Computed values

When the reaction CH2CH(CH2)NC(CH2)NC(CH2)CH2* → CH2C(CH2)NC(CH2)N* + CH2CHCH2* on Ni/Si-terminated NiSi(010) (axes b < a < c) is calculated with optB88-vdW//rev-vdW-DF2 (remark: not checked against measurements; the surface itself rearranges), the reaction energy for separately adsorbed reactants and products is 0.09 eV. When O on P's site next to interstitial H in zinc-blende InP (F-43m) (charge +1, spin 1/2, about C3v symmetry, nucleus: P with 4 In at 2.55 to 2.59 Å, 4.11 Å from the atom with the most spin, mean of 6 alike) is calculated with PBEsol on HSE06 geometries (remark: this charge is never the stable one; the isotropic part lacks core polarization; in a test radical the isotropic part was over 25% off the all-electron value), the A$_{iso}$(³¹P) is 3.54 MHz and the dipolar ³¹P hyperfine coupling T (A∥ = A$_{iso}$ + 2T) is 3.48 MHz. When one H2O molecule in vitreous La$_{2}$Si$_{2}$O$_{7}$ is calculated with transition-state theory on rev-vdW-DF2 on r2SCAN+rVV10 geometries (remark: not checked against measurements; a learned potential made the glass; may hold only below about 10^-4 Pa; for the intact gas, which may also react with the glass; uncertain by an order of magnitude or more; a real film may be far more permeable; in some cells what the saddle joins is unconfirmed, or the barrier is only a lower bound for its path, or a lower path may be missing), the lg P at 25 °C (permeability P in mol/(m·s·Pa), dilute permeant, median over 5 cells) is -32.4. When the band of the antisymmetric deformation of CH3 bonded to Hf (mixed with the bend of CH bonded to two C and Hf; 2 modes per cell) at the reacting site after the step O-H* + Hf(MeCp)2Me(OMe) → O-Hf(MeCp)Me(OMe)* + MeCpH on α-cristobalite SiO2(101) with 4.9 single silanols per nm² (1.6 nm² cell) is calculated with r2SCAN+rVV10 (remark: such values missed their lab check in r2SCAN+rVV10; the product may have lower forms), the intensity-weighted band center in the harmonic approximation is 1415 cm^-1 and the harmonic vibrational frequency upon H-to-D isotopic substitution is 1026 cm^-1. We ran r²SCAN on a Tc atom occupying an Al lattice site in alpha-alumina (net spin moment: 1 μB for charge +3, 2 μB for charge +2) (remark: one charge would lose its carrier to a band; such barriers missed their lab check, and real ones can be far lower) and found that its classical activation energy for hole capture at charge +2, from the CC diagram is 0.31 eV. When the etch step I2(g) → I (on a further Si) + I (on a further Si), with the surface's Si-Si parted, and Si-H formed (the first reaction of I2 near the Si-Si back bond of (*Si)(*SiH)2SiI) on Si(110):H (1 H per top Si) (1.25 nm² slab model) is calculated with r2SCAN+rVV10, the outward dipole moment of the cell with the products adsorbed, relative to the unreacted surface is -0.52 e Å. We ran PBEsol ΔSCF on HSE06 geometries on an O atom (bonded to 2 Hf at 1.90 to 1.94 Å with an angle of 137°; 2.7 Å from the defect's centre; 0.9 Å into the monoclinic HfO2 from the interface) at an O vacancy (charge 0; 3.5 Å into the monoclinic HfO2 from the interface) in a stack of m-HfO$_{2}$(001) on a-SiO$_{2}$ (remark: atoms' shifts narrowly missed their lab check; one small model of the interface) and found that its O 1s core-level shift relative to the same atom in the defect-free structure is -0.03 eV, its O 1s ΔBE, initial-state part (with defect minus without, same atom) is 0.11 eV and its final-state term of ΔE$_{B}$(O 1s) relative to the same atom in the defect-free model is -0.14 eV. We ran harmonic transition-state theory on RPBE//rev-vdW-DF2 on acacH* → acac* + H* on Co/Si-terminated CoSi$_{2}$(110) (Hacac: acetylacetone (enol), acac: acetylacetonate) (remark: the reactant is unbound in this method, so this means little) and found that its log10(k$_{f}$/s⁻¹) at 200 °C is 9.4, its log10(k$_{f}$/s⁻¹) at 300 °C is 10.1 and its log10(k$_{f}$/s⁻¹) at 400 °C is 10.7. When the aqueous oxidation of the Si-Ge bond of Si(OH)3-Ge(GeH3)3 (a cluster model of SiGe) by HO2⁻ (3 further explicit waters, etchant at 1 mol/L, multistep oxidation) is calculated with ωB97M-V/C-PCM//B3LYP-D4 (remark: this method missed its lab check; the change with temperature is unreliable; a structure keeps a stray imaginary mode; ωB97M-V's barriers for Ge and SiGe are far above those from measured etch rates), the decadic logarithm of the Eyring–Polanyi rate per bond in s⁻¹ at 80 °C with etchant at 1 mol dm⁻³ is 7.8. When bcc Mo symmetric tilt Σ9 (221)/[1$\bar{1}$0] GB with Pt solute (replacing Mo at the most open boundary site, coverage of one solute atom per 0.89 nm²) is calculated with r²SCAN (remark: this method missed its lab check), the impurity segregation energy with respect to the substitutional position in bulk Mo (negative = attractive) is -0.74 eV. We ran r2SCAN on r2SCAN+rVV10 geometries on an O atom (bonded to H and O) of intact adsorbed H2O2 on fluorinated monoclinic HfO2(-111), with 18.3 F per nm² (coverage 0.76 per nm²) (remark: the surface is metastable, as it has a lower form; a bond of the surface opens) and found that its Q$_{Bader}$ of O (ground state) is -0.59 e. We ran r²SCAN on the recoil ejection of SiCl from the surface of Si$_{0.5}$Ge$_{0.5}$(100)-(2×1):Cl surface with one Cl bonded to each dimer atom (SiCl pushed outward along the surface normal as a whole, 2 Si-Si and 1 Si-Ge bonds to the substrate, Si 2.10 Å under the highest atom, 1.22 nm² surface cell, 0 K) and found that its mean Si-Si anchoring bond length, pre-kick is 2.35 Å, its Si–Ge bond length to the surface before the recoil is 2.47 Å, its intra-group Si-Cl bond length in the unkicked structure is 2.05 Å and its group Bader charge q$_{Bader}$ before recoil is 0.03 e. We ran RPBE on indium segregated at the Cu(001)∥TiN(001) coincidence interface (one impurity atom per 0.83 nm², near-coincidence match of 13:9 surface cells, in-plane rotation 33.7°, misfit accommodated by straining TiN 1.5% and 1.5%) (remark: the same calculation in r2SCAN missed its lab check; an idealized interface, with no sites tried inside the TiN) and found that its Rice-Wang change in cleavage work per impurity atom (negative when embrittling), impurity left on the TiN side of the cleaved interface is 1.05 eV. When the etch reaction GaF3(s) + en(g) → GaF3(en)(g) (en = ethylenediamine) of bulk solid GaF$_{3}$ (R-3c) is calculated with ωB97M-V//r2SCAN+rVV10 (remark: only r2SCAN+rVV10 has a lab check's verdict), the net reaction energy per atom removed is 0.69 eV. We ran HSE on Mn in an interstitial position in zinc-blende boron phosphide (remark: a lower state may be missing; a charge may not be stable; this method missed its lab check) and found that its highest stable charge q is 2 e. We ran harmonic transition-state theory on r2SCAN+rVV10//rev-vdW-DF2 on the decomposition of Si$_{2}$H$_{6}$* to SiH$_{3}$SiH$_{2}$* + H* over silicon-terminated TaSi$_{2}$(10$\bar{1}$2) with preadsorbed fluorine (15.7 atoms/nm²) (lateral cell area: 1.53 nm²) (remark: the same calculation in rev-vdW-DF2 missed its lab check on clean surfaces' barriers; the surface itself rearranges; the layer rearranges into a lower form than its reference; it may split as it lands; the layer has a lower arrangement that the search missed; counts from the reactant's rearranged layer; the search may have missed a lower arrangement of the layer; may include a further rebuilding of the surface) and found that its log10(k$_{f}$/s⁻¹) at 200 °C is 4.6, its log10(k$_{f}$/s⁻¹) at 300 °C is 6.0 and its log10(k$_{f}$/s⁻¹) at 400 °C is 7.0. We ran harmonic transition-state theory on RPBE//rev-vdW-DF2 on the reaction Rh(cod)* + O* → Rh* + cyclo[CH(O)CH2CH2CHCHCH2CH2CH]* on Rh(100) (cod: 1,5-cyclooctadiene) (remark: the saddle is only one stage's, and another may be higher; DFT didn't follow the whole path) and found that its log10 of the site-normalized forward rate constant in s⁻¹ at unit coverages, 200 °C is -14.9, its log10 of the site-normalized forward rate constant in s⁻¹ at unit coverages, 300 °C is -10.3, its log10 of the site-normalized forward rate constant in s⁻¹ at unit coverages, 400 °C is -7.1 and its log10 of the reverse rate coefficient in s⁻¹ per surface site at 300 °C, for unit coverages of the reacting species is 3.8. When the band of the In-O stretch of OH bonded to Ga and In (mixed with the skeletal bend at OH bonded to Ga and In; skeletal bend at Mo bonded to Cl and four O; one mode per cell) at the reacting site before the step O-H* + O-MoO2Cl* → (O)2MoO2* + HCl (earlier: MoO2Cl2 binds at O-H and loses Cl as HCl) on amorphous InGaZnO$_{4}$ surface carrying 6.9 × 10¹⁴ OH/cm² (A$_{cell}$ = 1.2 nm²) is calculated with GGA-PBEsol (remark: not checked against measurements; one small patch, and a learned potential made the glass; less sure, as it couples to atoms that were held), the out-of-plane IR intensity per cell is 10 km/mol. When a Si atom (bonded to 2 Si at 2.37 to 2.50 Å and 1 Ge at 2.42 Å; 2.0 Å from the defect's centre; 2.1 Å into the Si0.5Ge0.5 from the interface) at a Ge vacancy (charge -1; spin moment 1 μB; 3.5 Å into the Si0.5Ge0.5 from the interface) in a stack of pseudomorphic Si0.5Ge0.5 on Si(001) is calculated with PBEsol ΔSCF on HSE06 geometries (remark: atoms' shifts narrowly missed their lab check; one small model of the interface; includes a move of the unpaired electrons, which photoemission may not show; the frozen core made Si's shifts 12% too large in test molecules), the screening contribution to the Si 2p core-level shift, referenced to the average inside the Si$_{0.5}$Ge$_{0.5}$ without the defect is -0.35 eV. We ran HSE06 on r2SCAN geometries on an In atom (bonded to 5 O; 3.78 Å from the defect) at an O vacancy holding two H (charge +2; as one H on metal and a hydroxyl; the missing O was bonded to 1 In and 2 Ga; nearest metals Ga at 1.9 Å, In at 1.9 Å, Ga at 3.1 Å, Ga at 3.2 Å and Ga at 3.6 Å) in amorphous multicomponent oxide with In, Ga and Zn cations in a mole ratio of 2:3:1 (remark: such values missed their lab check, which had only other elements; a learned potential made the glass; includes a lasting rearrangement of the glass) and found that its indium-115 quadrupolar coupling C_Q is 216 MHz. When the close-packed ledges of alternating A and B character on the (0001) surface plane of titanium (Ti) (P6$_{3}$/mmc, No. 194) (1 ML high, unreconstructed) is calculated with LDA on rescaled PBEsol geometries (remark: the same calculation in r2SCAN+rVV10 missed its lab check), the line energy of an isolated step (extrapolated from terraces 5.0 to 13.8 Å wide) is 83.8 meV/Å. We ran RPBE//rev-vdW-DF2 on the reaction Al(N(CH3)2)3* + RuCl2(CO)3* → Al(N(CH3)2)3Cl* + RuCl(CO)3* on Al/Ru-terminated RuAl(110) (remark: this method puts whole depositions too far uphill) and found that its reaction energy for separately adsorbed reactants and products is -0.07 eV. We ran r²SCAN on a Zn atom (bonded to 3 O; to 4 O without the defect; 1.53 Å from the defect) at an O vacancy (charge 0; the missing O was bonded to 1 In and 3 Zn; nearest metals Zn at 1.5 Å, Zn at 1.5 Å, In at 2.1 Å, Zn at 2.5 Å and Zn at 3.0 Å) in amorphous In-Zn-O with In:Zn = 1:3 (remark: such values missed their lab check; a learned potential made the glass; it may ionize in a larger cell; the sign means little, as η is near 1) and found that its nuclear quadrupole coupling constant C_Q of ⁶⁷Zn is 12.5 MHz and its quadrupolar asymmetry parameter η$_{Q}$ is 0.90. When the reaction SiH3CH3* → SiH2CH3* + H* on Si-terminated Mo3Si(110) precovered with 17.0 O per nm² (1.35 nm² cell) is calculated with harmonic transition-state theory on RPBE//rev-vdW-DF2 (remark: the surface itself rearranges; the layer rearranges into a lower form than its reference; it may split as it lands; the layer has a lower arrangement that the search missed; counts from the reactant's rearranged layer; the top may be too high, as its layer is in a higher form than the reactant's; the search may have missed a lower arrangement of the layer; may include a further rebuilding of the surface), the log10(k$_{f}$/s⁻¹) at 200 °C is -3.5, the log10(k$_{f}$/s⁻¹) at 300 °C is -0.7 and the log10(k$_{f}$/s⁻¹) at 400 °C is 1.3. When the third transition state in the aqueous cleavage of the Si-Si bond of Si(SiH3)3-SiH3 (a cluster model of silicon) by water (helped by H3PO4) (3 further explicit waters, etchant at 1 mol/L, associative path; at this point: 2 H transfers) is calculated with ωB97M-V/SMD//B3LYP-D4, the intrinsic atomic orbital (IAO) charge on the Si center is 0.48 e and the IAO atomic charge on the departing Si atom is -0.08 e. We ran r2SCAN-D4//ωB97X-D3(BJ) on the gas-phase dissociative ionization e⁻ + Sb(SiMe3)Cl2 → SbCl2 + SiMe3⁺ + 2 e⁻ (remark: not checked against measurements) and found that its thermochemical threshold at 0 K is 8.67 eV. We ran LAK on r2SCAN geometries on an O atom (neighbours Ga at 1.85 Å (which has 5 O), Ga at 1.89 Å (5 O), Ga at 1.97 Å (4 O); 2.64 Å from the defect) at interstitial H (charge -1; as H on metal; nearest metals Ga at 1.6 Å, Ga at 2.5 Å, Ga at 3.0 Å, Ga at 3.2 Å and Ga at 3.3 Å) in amorphous-phase Ga$_{2}$O$_{3}$ (remark: such values missed their lab check; a learned potential made the glass; usually not the lowest form at this charge; includes a lasting rearrangement of the glass) and found that its NQCC C_Q for ¹⁷O is 4.73 MHz and its quadrupolar asymmetry parameter η$_{Q}$ is 0.02. When a recoiling W atom in WS2 (2H polytype, bonded to 6 S, 150-atom cell at 0 K, at r2SCAN+rVV10's lattice, kicked along [-1 0.5 0.5 0.29], 24° from pointing at a bonded neighbour, on a line that passes 1.0 Å from the S atom 2.2 Å ahead, one trajectory after a recoil of 20.6 eV) is calculated with r2SCAN molecular dynamics, the number of surviving S vacancies is 0.00, the number of surviving W vacancies is 1, the total number of atoms left in interstitial, off-lattice or antisite positions is 1, the number of replacement atoms (excluding antisites) is 0.00 and the final displacement of the primary knock-on atom is 3.0 Å. When a Ga atom (bonded to 4 O; 3.77 Å from the defect) at interstitial H (charge +1; as a hydroxyl; nearest metals Zn at 2.3 Å, In at 2.6 Å, Ga at 2.8 Å, Zn at 2.9 Å and Ga at 2.9 Å) in amorphous In-Ga-Zn oxide (In:Ga:Zn = 1:3:2) is calculated with r²SCAN (remark: not checked against measurements; a learned potential made the glass; includes a lasting rearrangement of the glass; without the cell's charged background, about 0.2 eV higher per unit of positive charge; with the core hole its sign may differ), the initial-state Ga 1s core-level binding energy shift relative to the Ga average in the defect-free film is -0.13 eV and the initial-state contribution to the Ga 1s binding energy shift, referenced to the same atom with no defect present is -0.26 eV. We ran rev-vdW-DF2 on the reaction TiCpCl3* + H* → TiCl3* + CpH* on Si/Ti-terminated Ti5Si3(0001) (remark: this method puts whole depositions too far uphill; the program warned about an electronic state) and found that its reaction energy for separately adsorbed reactants and products is -0.50 eV. When He diffusing interstitially in AlTi$_{2}$C (P6$_{3}$/mmc, No. 194) ((001) plane, fastest direction, P_He = 1 bar, dilute-solution assumption, ignoring compound formation) is calculated with RPBE + harmonic transition-state theory on rescaled r2SCAN geometries and vibrations (remark: not checked against measurements), the base-10 logarithm of the permeability in atoms per meter per second at 100 °C is -24.6, the base-10 logarithm of the permeability in atoms per meter per second at 400 °C is -6.5 and the base-10 logarithm of the permeability in atoms per meter per second at 800 °C is 2.0. When cleavage of Si(OH)$_{3}$-SiH$_{2}$BH$_{3}$⁻ at its Si-Si bond by HF$_{2}$⁻ in water, as a cluster model for boron-doped silicon (3 additional explicit H₂O, etchant at 1 mol L⁻¹, associative reaction path) is calculated with ωB97M-V/SMD//B3LYP-D4 (remark: this method missed its lab check; continuum solvation is poor at so high a charge), the electronic energy ΔE of the prereaction complex referenced to the free reactants is -56.3 kJ mol⁻¹, the ΔE$_{elec}$ of TS1 (Si-F formation) vs. separated reactants is -8.9 kJ mol⁻¹, the electronic energy ΔE of the addition intermediate referenced to the free reactants is -24.2 kJ mol⁻¹, the second-TS electronic energy referenced to the separated reactants, Si-Si breaks and H transfer is 52.2 kJ mol⁻¹ and the electronic energy of the product complex relative to the isolated reactants is -178.9 kJ mol⁻¹.